DFT results

With PBEsol ΔSCF on HSE06 geometries, we obtain for a Si atom (bonded to 4 Si at 2.31 to 2.35 Å; 4.0 Å from the defect's centre; 4.2 Å into the Si from the interface) at a Si vacancy (charge -1; spin moment 1 μB; 0.9 Å into the Si from the interface) in a stack of SiO<sub>2</sub>/Si(111) stack (remark: atoms' shifts narrowly missed their lab check; one small model of the interface; the mean of any spin-split line; the carrier is trapped on other atoms nearby; the frozen core made Si's shifts 12% too large in test molecules; not converged with the cell's size) a core-level Si 2p binding-energy shift (relative to the same atom without the defect) of -0.46 eV.
With HSE06 ΔSCF, we obtain for a Si atom (bonded to 2 O at 1.64 to 1.68 Å, 1 C at 1.94 Å and 1 Si at 2.52 Å; 1.5 Å from the defect's centre; 0.9 Å into the amorphous SiO2 from the interface) at an O vacancy (charge 0; 2.2 Å into the amorphous SiO2 from the interface) in a stack of SiO<sub>2</sub> on (11-20) 4H-SiC (remark: atoms' shifts narrowly missed their lab check; one small model of the interface; the frozen core made Si's shifts 12% too large in test molecules) a core-level Si 2p binding-energy shift (relative to the same atom without the defect) of -0.41 eV.